wurtzite gallium nitride in #186, complex formed by a missing Ga atom and a substitutional Si impurity at the Ga site, charge 0, spin 1, about C1 symmetry, nucleus: Ga with 4 N at 1.93 to 1.95 Å, 3.89 Å from the atom with the most spin by DD-PBE0 on HSE06 geometries (remark: the ground state is unsure) → quadrupole coupling eQVzz/h of ⁶⁹Ga 9.54 MHz, net spin on the atom (in its Voronoi cell) -0.001 electrons